First-principles data

AgInTe2 (P-4m2) / r2SCAN with spin-orbit coupling / share of the conduction edge's spins on one axis in r2SCAN 50 % / spin splitting at the conduction edge in r2SCAN 3 meV / spin splitting at the valence edge in r2SCAN 7 meV / linear coefficient of the conduction edge's spin splitting in r2SCAN 0.67 eV Å / linear coefficient of the valence edge's spin splitting in r2SCAN 1.01 eV Å
chalcopyrite ZnGeAs2 (I-42d) / r2SCAN / electronic permittivity by r2SCAN 13.62
PbSnTe2 (No. 166) / r2SCAN with spin-orbit coupling / inversion energy by r2SCAN (negative if inverted) 0.02 eV
RbPt2Se3 (R-3m) / G0W0 from r2SCAN / least direct gap by G0W0 from r2SCAN 1.75 eV / excess of the least direct gap over the band gap by G0W0 from r2SCAN 0.00 eV
Sc2Zr4O2Se9 (No. 12) / r2SCAN+rVV10 / volume 23.4 Å³/atom
GeSb2O6 (P312) / r2SCAN+rVV10 / calculated band gap 2.09 eV
CsHg2AsI2 (P-4m2) / r2SCAN+rVV10, averaged at 300 K / mean hole mass 1.03 mₑ
Th7P8 (No. 225) / r2SCAN / volume 27.0 Å³/atom